DFT results

formula	space group	case	method	remark	defect formation energy [eV]
Al3Rh4Ti	P4/mmm	neutral aluminum vacancy (V_Al) (site 3 of 3), 32-atom supercell, referenced to the pure elements	GGA-PBEsol	-	2.12
SnPt3S4Se4	P3m1	neutral Sn vacancy, 48-atom cell, from the pure elements	rVV10	-	4.33
Ca3N3Ta	Cmcm	neutral tantalum interstitial (Ta_i), 28-atom supercell, referenced to the pure elements	PET-MAD-S 1.6 (machine-learned potential)	-	5.11
In8PAs3Sb4	R3m	neutral P interstitial, 48-atom cell, from the pure elements	r²SCAN+rVV10	doubtful: it includes the strain energy of another functional's geometry	1.77
CdGeO4Zn	Cmcm	neutral zinc-on-cadmium antisite defect (Zn_Cd), 28-atom supercell, referenced to the pure elements	r²SCAN+D3(BJ)	-	-0.08
NbPd2Al	P4/mmm	neutral Nb-on-Pd antisite, 32-atom cell, from the pure elements	PET-MAD-S 1.6 (machine-learned potential)	-	1.62
Mg2ScGe	P4/mmm	neutral Mg-on-Ge antisite, 32-atom cell, from the pure elements	PET-OMAD-S (machine-learned potential)	-	1.63
Ge2Si3C2	Cm	neutral C vacancy (site 2 of 4), 42-atom cell, from the pure elements	rMS-RPBEl	doubtful: it includes the strain energy of another functional's geometry	-0.48
InAl3PSb3	Pmm2	neutral Sb vacancy (site 2 of 3), 32-atom cell, from the pure elements	PBEsol+D3	doubtful: it includes the strain energy of another functional's geometry	2.37
Cd3Zn2S3Te2	I-4m2	neutral Cd vacancy (next to 4 S), 30-atom cell, from the pure elements	r2SCAN meta-GGA	-	3.76
Zr4Ti3N7	P-1	neutral Zr vacancy (site 1 of 2), 28-atom cell, from the pure elements	PET-MAD-S 1.6 (machine-learned potential)	-	2.87
La6PtSe5	C2/m	neutral selenium vacancy (V_Se) (site 3 of 3), 36-atom supercell, referenced to the pure elements	r²SCAN+rVV10	-	5.32
Au2BaO2	I4_1/amd	neutral hydrogen interstitial defect (H_i), 30-atom supercell, referenced to the pure elements	r2SCAN meta-GGA	-	0.73
Ir3CoSi2	Pmc21	neutral Ir vacancy (next to 8 Ir and 5 Si), 24-atom cell, from the pure elements	DFT-LDA	doubtful: it includes the strain energy of another functional's geometry	1.70
As2In6P3Sb	Pm	neutral phosphorus vacancy (V_P) (site 3 of 3), 24-atom supercell, referenced to the pure elements	r2SCAN meta-GGA	-	2.81
AgCaS3Y	P2_1/m	neutral silver vacancy (V_Ag), 24-atom supercell, referenced to the pure elements	LAK	doubtful: it includes the strain energy of another functional's geometry	0.38